Crystal; Symmetry; Functional; Atomic volume [Å^3/atom]
ZrNi2B2; I4/mmm, tetragonal; SevenNet-l3i5 (machine-learned potential); 10.6